With r²SCAN, we obtain for Y4PtInGe4 [#12] a mean Y Bader volume of 16.4 Å³, a mean Pt Bader volume of 25.1 Å³, a mean In Bader volume of 28.0 Å³ and a mean Ge Bader volume of 24.7 Å³. Calculations on PdCd2Ga [#194] with r²SCAN yield a mean Pd Bader volume of 19.4 Å³, a mean Cd Bader volume of 18.9 Å³ and a mean Ga Bader volume of 16.7 Å³. With r²SCAN+rVV10, we obtain for K2Bi2SeS3 [#1] a mean K Bader volume of 20.8 Å³, a mean Bi Bader volume of 27.4 Å³, a mean Se Bader volume of 38.3 Å³ and a mean S Bader volume of 34.8 Å³. With r²SCAN+rVV10, we obtain for AgAuCl2 [#12] a mean Ag Bader volume of 18.7 Å³, a mean Au Bader volume of 25.2 Å³ and a mean Cl Bader volume of 24.0 Å³. Calculations on C15H10N2O [#2] with r²SCAN+rVV10 yield a mean C Bader volume of 10.1 Å³, a mean H Bader volume of 6.5 Å³, a mean O Bader volume of 14.1 Å³ and a mean N Bader volume of 22.6 Å³. Calculations on BiSn4Te5 [I4/m] with r²SCAN+rVV10 yield a mean Bi Bader volume of 29.3 Å³, a mean Sn Bader volume of 26.2 Å³ and a mean Te Bader volume of 37.1 Å³. With r²SCAN, we obtain for Sr2Pd3Ga5 [#72] a mean Sr Bader volume of 18.4 Å³, a mean Pd Bader volume of 23.0 Å³ and a mean Ga Bader volume of 18.7 Å³. Calculations on Zr3Co8Au [#156] with r²SCAN yield a mean Zr Bader volume of 13.3 Å³, a mean Co Bader volume of 13.1 Å³ and a mean Au Bader volume of 19.8 Å³. Calculations on Ba2PtSnO6 [#166] with r²SCAN yield a mean Ba Bader volume of 22.9 Å³, a mean Pt Bader volume of 12.2 Å³, a mean Sn Bader volume of 9.5 Å³ and a mean O Bader volume of 13.0 Å³. Calculations on ZrTaPt4 [#12] with r²SCAN yield a mean Zr Bader volume of 11.9 Å³, a mean Ta Bader volume of 12.0 Å³ and a mean Pt Bader volume of 19.2 Å³. Calculations on Sr10Mg5W4MoO30 [#2] with r²SCAN yield a mean Sr Bader volume of 15.8 Å³, a mean Mg Bader volume of 4.4 Å³, a mean W Bader volume of 8.3 Å³, a mean Mo Bader volume of 8.2 Å³ and a mean O Bader volume of 13.2 Å³. Calculations on GeV2O4F2 [Pnma] with r²SCAN+U yield a mean Ge Bader volume of 7.9 Å³, a mean V Bader volume of 7.8 Å³, a mean O Bader volume of 13.5 Å³ and a mean F Bader volume of 12.9 Å³. Calculations on Cs7O [#187] with r²SCAN yield a mean Cs Bader volume of 104.2 Å³ and a mean O Bader volume of 20.0 Å³. With r²SCAN, we obtain for Pr3CoGe2 [#62] a mean Pr Bader volume of 23.9 Å³, a mean Co Bader volume of 18.8 Å³ and a mean Ge Bader volume of 30.8 Å³. Calculations on Li2Nb4O11 [C2/m] with r²SCAN+rVV10 yield a mean Li Bader volume of 3.9 Å³, a mean Nb Bader volume of 9.8 Å³ and a mean O Bader volume of 16.3 Å³. Calculations on La2Co3Ga [#69] with r²SCAN yield a mean La Bader volume of 22.8 Å³, a mean Co Bader volume of 19.1 Å³ and a mean Ga Bader volume of 21.3 Å³. Calculations on C14H6CuN7 [#20] with r²SCAN+rVV10 yield a mean Cu Bader volume of 12.4 Å³, a mean C Bader volume of 10.1 Å³, a mean N Bader volume of 21.1 Å³ and a mean H Bader volume of 6.6 Å³. With r²SCAN, we obtain for HfZrCTe [P-6m2] a mean Hf Bader volume of 13.4 Å³, a mean Zr Bader volume of 13.7 Å³, a mean C Bader volume of 15.7 Å³ and a mean Te Bader volume of 28.8 Å³. With r²SCAN, we obtain for ScPd8Te2 [#71] a mean Sc Bader volume of 10.0 Å³, a mean Pd Bader volume of 17.4 Å³ and a mean Te Bader volume of 20.1 Å³. With r²SCAN, we obtain for Ag4Te2Se [#12] a mean Ag Bader volume of 20.2 Å³, a mean Te Bader volume of 31.3 Å³ and a mean Se Bader volume of 25.9 Å³. Calculations on Ta5VRu6 [#71] with r²SCAN yield a mean Ta Bader volume of 13.3 Å³, a mean V Bader volume of 10.8 Å³ and a mean Ru Bader volume of 18.1 Å³. With r²SCAN+rVV10, we obtain for Tl2AgSbSe4 [#5] a mean Tl Bader volume of 29.8 Å³, a mean Ag Bader volume of 23.0 Å³, a mean Sb Bader volume of 21.8 Å³ and a mean Se Bader volume of 32.4 Å³. With r²SCAN, we obtain for CaLaAgAl [#216] a mean Ca Bader volume of 15.1 Å³, a mean La Bader volume of 25.8 Å³, a mean Ag Bader volume of 31.7 Å³ and a mean Al Bader volume of 35.0 Å³. Calculations on ScReGe2 [#55] with r²SCAN yield a mean Sc Bader volume of 10.9 Å³, a mean Re Bader volume of 19.0 Å³ and a mean Ge Bader volume of 18.2 Å³.